Calculated properties

ωB97M-V/SMD//B3LYP-D4 run on the aqueous cleavage of the Si-F bond of Si(OH)3-F by HO2⁻ (keeping its O-O bond), 3 further explicit waters, etchant at 1 mol/L, associative path (remark: this method missed its lab check) finished: electronic part (gas phase) of the Gibbs activation barrier at 25 °C = 20.8 kJ/mol, solvation contribution to the Gibbs free energy of activation (implicit solvent, 25 °C) = 9.0 kJ/mol, ZPE part of the Gibbs barrier (25 °C) = -1.3 kJ/mol, ΔH‡_thermal (25 °C, excl. ZPE) = -1.8 kJ/mol, entropic contribution (−TΔS‡) to the Gibbs free energy of activation at 25 °C = 4.3 kJ/mol